First-principles data

[DFT (r2SCAN)] tetragonal USiS (P4/nmm, No. 129), +2.4% biaxial strain in the (001) plane, other dimensions held: magnetic moment = 0.76 μB per atom
[hybrid DFT (HSE06)] rhombohedral La4Tl3 (R-3, No. 148): theoretical Eg = 0.00 eV
[DFT (r2SCAN)] tetragonal LaY3Ag2 (P4/mmm, No. 123), +3.6% uniaxial strain along [110], other dimensions held: electronic density of states near the Fermi level (within about 0.2 eV) = 1.077 states/eV per atom, energy relative to the unstrained structure = 8.782 meV per atom, uniaxial stress (+ tensile, − compressive) = 2.669 GPa
[MS1] orthorhombic silver indium diselenide (Imma, No. 74) (remark: doubtful: it includes the strain energy of another functional's geometry): ΔHf = -0.27 eV per atom [experiment: AgInSe2 (I-42d): formation enthalpy = -241.8 kJ/mol]